At the DFT-PBEsol level, cubic GaMn<sub>4</sub>V<sub>3</sub> (Im-3m, no. 229) shows a density of 7.92 g/cm^3, a formation energy ΔE<sub>cp</sub> relative to the most competing phases of 28 meV per atom and a N(E<sub>F</sub>) of 0.65 per eV per atom.
According to r²SCAN+rVV10, monoclinic HfNb<sub>2</sub>O<sub>7</sub> (P2<sub>1</sub>/c, no. 14) has a density of 6.52 g/cm^3, a formation energy ΔE<sub>cp</sub> relative to the most competing phases of 17 meV per atom and an E<sub>coh</sub> per atom of 7.21 eV/atom.
According to r²SCAN+rVV10, monoclinic Cs<sub>4</sub>N<sub>10</sub>O (C2, no. 5) has a density of 3.56 g/cm^3, a formation energy ΔE<sub>cp</sub> relative to the most competing phases of 32 meV per atom and an E<sub>coh</sub> per atom of 3.95 eV/atom.
According to r²SCAN+rVV10, CTeO5 (C2/c) has a density of 4.11 g/cm^3, a formation energy ΔE<sub>cp</sub> relative to the most competing phases of 195 meV per atom and an E<sub>coh</sub> per atom of 4.47 eV/atom.